First-principles data

Crystal & Case & Method & Remark & Lower limit of log10 of the uptake rate on hydroxylated Si over that on SiOCH (150 °C) & Lower limit of log10 of the uptake rate on hydroxylated Si over that on SiOCH (250 °C) & Lower limit of log10 of the uptake rate on hydroxylated Si over that on SiOCH (350 °C) & Upper limit of log10 of the uptake rate on hydroxylated Si over that on SiOCH (150 °C) & Upper limit of log10 of the uptake rate on hydroxylated Si over that on SiOCH (250 °C) & Upper limit of log10 of the uptake rate on hydroxylated Si over that on SiOCH (350 °C) \\
\hline
Si(100)-(2×1), with one OH and one H on each dimer, and every OH on the same side of the row versus methylated amorphous SiO2 (a model of SiOCH), with 2.8 Si-CH3 and 1.4 OH per nm² & initial uptake of tricarbonyl(2,3-dimethylbutadiene)ruthenium with no inhibitor, precursor at 10 Pa & transition-state theory on optB88-vdW//r²SCAN+rVV10 (no better than guessing on published processes) & r2SCAN+rVV10 missed its lab check on sticking probabilities; first steps on ideal surfaces, not a film's selectivity; one patch of a glass that a learned potential made; the limits are for a further step that takes 1 s or no time; the slab may have a lower form; this approach missed its lab check on selectivity; uptake on SiOCH may be too low & -3.1 & -4.0 & -3.1 & -1.7 & 0.6 & 1.6 \\